Computed values

We ran PBEsol on In2Ga2As3Sb [Fmm2] and found that its formation energy is -0.2 eV per atom. When ReWS2Se2 [Pm] is calculated with LDA, the density of states within about 0.4 eV of the Fermi level is 0.172 states/eV per atom. When Zr2Te [Cmcm] (-3% biaxial strain in the (010) plane) is calculated with r²SCAN, the density of states within about 0.2 eV of the Fermi level is 0.566 states/eV per atom, the energy relative to the unstrained cell is 24.38 meV/atom and the mean in-plane stress, positive in tension is -6.058 GPa. When Hf2Au4Cd3 [P-3m1] is calculated with PBEsol, the bulk modulus is 132 GPa. We ran PET-OMAD-S (machine-learned potential) on InGa3Al2N6 [C222] (-1% equibiaxial strain in (001)) and found that its energy relative to the unstrained cell is 1.753 meV/atom and its mean in-plane stress, positive in tension is -2.423 GPa. We ran HISS on ordered W0.375Mo0.625 [Imm2] and found that its volume is 15 Å³ per atom. We ran LDA on defect chalcopyrite HgGa2Se4 (+2% uniaxial strain parallel to [001]) and found that its computed smallest direct gap is 0.840 eV. Experiment gives unstrained HgGa2Se4 (thiogallate, I-4) a smallest direct gap of 1.95 eV (300 K, optical). We ran GW (G₀W₀@r2SCAN) on HfPt2S6 [P-31m] and found that its computed smallest direct gap is 2.162 eV.